Compound  Space group  System  Functional  Remark  Result
Pd₄CuIn  #156  on the lattice of Ag4CuIn  PBEsol  -  density of states within about 0.2 eV of the Fermi level 1.400 states/eV per atom; spin polarisation near the Fermi level -19.70 %; Drude plasma energy (mean over directions) 4.232 eV; Drude plasma energy (in the basal plane) 4.601 eV; Drude plasma energy (along c) 3.374 eV; resistivity times mean free path, ρλ (mean over directions) 10.25 10⁻¹⁶ Ω m²
AuBiO₄  #82  -  PET-MAD-S 1.6 (machine-learned potential)  doubtful: the cell is unstable against strain in DFT  elastic constant C11 102.9 GPa; elastic constant C12 -7.56 GPa; elastic constant C13 34.31 GPa; elastic constant C33 57.86 GPa; elastic constant C44 7.97 GPa
Hf₂CB  #129  -  LAK  -  computed band gap 0.00 eV
Rb4SSe  P4/mmm  -  HSE06  -  computed band gap 2.79 eV
Hf3BN  R3m  -  r2SCAN  doubtful: the average over energy may be far from the value at the Fermi level itself, and can even change the other way  density of states within about 0.2 eV of the Fermi level 0.562 states/eV per atom
Sr₂CuO₄  #139  -  TM  -  volume 13.1 Å³/atom
V₄C₂AsSe  #187  -  PBEsol  -  elastic constant C33 335.1 GPa; elastic constant C44 139.5 GPa; Poisson's ratio (Hill average) 0.264; longitudinal speed of sound in a polycrystal 7.341 km/s; transverse speed of sound in a polycrystal 4.156 km/s; elastic Debye temperature 606.7 K
La2Ni8SiGe  Immm  -  r2SCAN  -  lowest optical phonon at the zone centre (negative if imaginary) 73.57 cm⁻¹
ScPd₂Ag  #123  -  PET-OMat-S (machine-learned potential)  -  shear modulus (Hill average) 51.29 GPa; Young's modulus (Hill average) 135.6 GPa; elastic constant C11 170.9 GPa; elastic constant C12 95.17 GPa; elastic constant C13 107.4 GPa; elastic constant C33 179.0 GPa
Pb₅S₃Se₂  #166  -1.5% uniaxial strain along [0001]  optB88-vdW  -  volume 29.1 Å³/atom
full-Heusler TiFe₂Si  -  -  HSE06  -  lowest optical phonon at the zone centre (negative if imaginary) 323.2 cm⁻¹
K₄SeSO₆  #156  -2% biaxial strain in the (0001) plane  r²SCAN+D3(BJ)  -  static dielectric constant 6.9